## NaN3 (01-12) deposited on BiTaO4 (010)
r2SCAN+rVV10 results
work of interfacial separation: 0.30 J/m²
shortest distance across the interface: 2.61 Å
interface dipole potential: 0.28 eV

## K0.5Na0.5TaO3/AgTaO3 on K0.5Na0.5TaO3(001)
a dielectric-dependent hybrid + spin-orbit coupling results
VBO (K0.5Na0.5TaO3 − AgTaO3): -0.729 eV
theoretical E_g(K0.5Na0.5TaO3): 3.946 eV
theoretical E_g(AgTaO3): 3.321 eV

## largely disordered BaCr on amorphous HfSiO4 with 2 O/nm² between them
DFT-r2SCAN results
remark: a learned potential made the glass; this method failed its lab check
effective work function: 3.407 eV

## HfO2 (010) [Pbca] deposited on Ta (100)
r2SCAN+rVV10 results
remark: this method missed its lab check
bulk static ε_zz of the film material (z along the film normal): 22.4
ion-clamped dielectric constant of the film's bulk crystal perpendicular to the film plane: 4.88

## 1T'-MoTe2 (001) deposited on YGe3 (001)
r2SCAN+rVV10 results
work of interfacial separation: 0.54 J/m²
shortest distance across the interface: 3.18 Å
V_CPD: 0.59 eV

## Si1−xSnx (x = 0.125)/Si1−xGex (x = 0.5625) heterostructure on Si(001)
HSE06 + spin-orbit coupling results
CBO (Si0.4375Ge0.5625 − Si0.875Sn0.125): 0.228 eV
VBO (Si0.875Sn0.125 − Si0.4375Ge0.5625): -0.094 eV
theoretical E_g(Si0.875Sn0.125): 0.600 eV
theoretical E_g(Si0.4375Ge0.5625): 0.733 eV

## ZnO (0001) contacted by Hf5Si3
r2SCAN with HSE06 band edges results
remark: this method failed its lab check
barrier height Φ_Bn: -0.83 eV
barrier height Φ_Bp: 3.33 eV

## I-42d CuAlTe2(110) on F-43m AlSb(110)
r2SCAN+rVV10 with dielectric-dependent hybrid r2SCAN band edges results
VBO (CuAlTe2 − AlSb): -0.22 eV

## CdxMg1−xSe (x = 0.875)/GaAs1−xSbx (x = 0.8125) heterostructure on Cd0.875Mg0.125Se(110)
HSE06 + spin-orbit coupling results
remark: this method failed a lab check: barrier for electrons
CBO (GaAs0.1875Sb0.8125 − Cd0.875Mg0.125Se): 0.272 eV

## Ca4P2O (001)/RuSi (100) heterojunction
r2SCAN+rVV10 with HSE06 band edges results
VBO (Ca4P2O − RuSi): -0.97 eV
CBO (Ca4P2O − RuSi): 0.37 eV

## hexagonal BN (0001) deposited on ML MoSe2
r2SCAN+rVV10 results
remark: this method missed its lab check
bulk static ε_zz of the film material (z along the film normal): 3.34
ion-clamped dielectric constant of the film's bulk crystal perpendicular to the film plane: 2.77

## C54-TiSi2(010)/Si(001) interface with La substituted for Ti, 1.35×10¹⁴ atoms/cm²
DFT-HSE06 results
remark: the contact is strongly strained; a lone dopant may differ; an idealized interface; the same calculation in r2SCAN failed its lab check
layer-resolved impurity site energy, titanium site, atomic layer 2 of TiSi2 (C54 phase), vs. main interface site: 0.00 eV
energy required to move the impurity from the main interface site to a substitutional Ti site in bulk C54-TiSi2: 3.59 eV